Calculated properties

| crystal | symmetry | case | method | result |
|---|---|---|---|---|
| AlInO3 | P63/mmc, No. 194 | (10-10)-oriented surface, 8.5-Å-thick slab | PBEsol+D3 | ionization potential 5.86 eV |
| ordered Sn0.125Si0.875 | Cm, No. 8 | - | GGA-PBEsol | volume 21.6 Å³/atom |